{"compound": "Si8Ge3C5", "space_group": "I-4m2", "method": "MACE-MPA-0 (machine-learned potential)", "bulk modulus [GPa]": 133}
{"compound": "GeP3", "space_group": "R-3m", "method": "GGA-PBE", "density of electronic states g(E) within roughly 0.2 eV on either side of the Fermi level [states/eV per atom]": 0.216}
{"compound": "InBiPBr", "system": "S substituting for Br in a sheet, under +2% of biaxial strain in its plane, 11.1% S", "method": "WC", "remark": "doubtful", "work function φ [eV]": 5.48}
{"compound": "InGaPAs", "space_group": "R3m", "system": "(11-20) surface, 6.2 Å film", "method": "GGA-PBE", "E_surf [J/m2]": 0.55}
{"compound": "HfNCl", "space_group": "Pmmn", "system": "2D slab, 1 layer", "method": "PBE+D3(BJ)", "average distance from each atom to its closest neighbor [Å]": 2.287, "thickness t measured between outermost atomic centres [Å]": 5.602, "a-axis length [Å]": 3.484, "b-axis length [Å]": 4.137}
{"compound": "TiVMnCo", "space_group": "P4mm", "method": "GGA-PBEsol", "a-axis length [Å]": 2.892, "c-axis lattice parameter [Å]": 5.744, "D_calc [g/cm³]": 7.351, "average distance from each atom to its closest neighbor [Å]": 2.476, "mean separation ⟨d⟩ between cobalt and its 14 closest neighbors [Å]": 2.673}
{"compound": "TiTaGe2Si2", "space_group": "F222", "method": "DFT-LDA", "volume [Å³ per atom]": 14.5}
{"compound": "Ta3WC2", "space_group": "P3m1", "system": "neutral carbon vacancy (V_{C}) (next to 6 Ta), 24-atom cell, from the pure elements", "method": "SevenNet-0 (machine-learned potential)", "defect formation enthalpy ΔHf [eV]": 1.95}
{"compound": "hexagonal Laves phase ZrAl2", "method": "revTPSS", "density of electronic states g(E) within roughly 0.4 eV on either side of the Fermi level [states/eV per atom]": 0.377}
{"compound": "PbBr2", "space_group": "Pnma", "system": "2D slab, 3 layers", "method": "DFT-LDA", "electron affinity χ [eV]": 4.67}
{"compound": "Mg2Ag", "space_group": "I4/mmm", "system": "(0 0 1) facet, 5.0 Å film", "method": "r²SCAN+D3(BJ)", "remark": "doubtful: the k-mesh, or the interpolation on it, may be too coarse", "work function φ [eV]": 3.47}
{"compound": "Hf2P3I3", "space_group": "Pm", "system": "2D slab, 1 layer", "method": "PBE+D3(BJ)", "enthalpy of formation [eV/atom]": -0.48}